## cubic diindium trioxide, Mg-for-In substitution, q = 0, S = 1/2, 6-fold coordinated In site with a mean O–In distance of 2.19 Å, approximate C2 symmetry
DD-PBE0 on HSE06 geometries results
remark: a lower, rearranged state exists
net spin on all the In atoms: -0.02 electrons
net spin on all the Mg atoms: -0.01 electrons
net spin on all the O atoms: 1.03 electrons